First-principles data

compound	space group	theory	cobalt electric field gradient (V_zz) [×10²¹ V/m²]
calcium cobalt gold nitride (Ca2CoAuN)	P4/mmm, No. 123	r2SCAN	1.24